DFT results

## Au2PbPBi [Amm2]
DFT (r2SCAN) results
theoretical bandgap energy: 0.00 eV

## ZrNbGe2Si2 [C2]
optB88-vdW results
ΔHf: -0.35 eV atom⁻¹

## Ti3V3C4Si2 [P3m1]
DFT-LDA results
remark: doubtful: it includes the strain energy of another functional's geometry
ΔHf: -0.76 eV atom⁻¹

## Hf2Zr2C3N [R3m]
MACE-MPA-0 (machine-learned potential) results
B0: 269 GPa

## MoWO6 [P4/mmm], (001)-plane biaxial strain: +1.5%
DFT-LDA results
lowest Γ-point phonon frequency excluding acoustic modes (imaginary reported as negative): -674.7 cm⁻¹

## wurtzite MgTe, at p = 3 GPa
DFT-LDA results
theoretical bandgap energy: 2.47 eV
experiment: MgTe (β, wurtzite, P63mc) at ambient pressure: band gap = 3.49 eV (direct)

## AuIn2Sb2 [P-3m1], at 1 GPa
DFT (PBE) results
remark: doubtful: the cells may differ in a second way, such as a distortion that only some of them made, so their differences needn't come from the stated change
a-axis length: 3.345 Å
cell length c: 25.94 Å
calculated density: 8.855 g/cm³
avg. NN distance rNN: 3.150 Å
ΔV/V: -2.468 %

## B4 MgS
DFT (PBEsol) results
elastic constant C33: 77.29 GPa
elastic constant C44: 17.59 GPa